According to PBEsol+DMFT, C14 Cr2Ti [#194] has a largest persistent d-electron local moment in the paramagnet of 0.158 μ_B, a max. instantaneous d moment of 1.998 μ_B and a quasi-particle mass in units of the bare band mass of 1.252.

At the PBEsol+DMFT level, WMn3O6 [#148] (remark: not the ground state) shows a largest persistent d-electron local moment in the paramagnet of 4.825 μ_B and a max. instantaneous d moment of 4.843 μ_B.